First-principles data

a free-standing (101) slab of tetragonal (P42/nmc) Hf₀.₅Zr₀.₅O₂ with 6 cation layers (indexed on the 3.6 × 3.6 × 5.2 Å cell, Hf and Zr in alternate planes, clean, 2 Nd-for-Hf substitution and 1 O vacancy per surface cell of 45 Å², dopants in the middle layers) was studied in r2SCAN+rVV10 (remark: not checked against measurements; includes the doped film's leaving its phase), where its mean effective coordination number of Nd equals 7.7, its mean bond length of Nd equals 2.417 Å, its mean Bader charge of Nd equals 2.19 e, its shortest distance from Nd to Nd equals 3.68 Å, its shortest distance from Nd to O vacancy equals 4.03 Å and its mean change in the bond vectors far from the dopants equals 0.51 Å.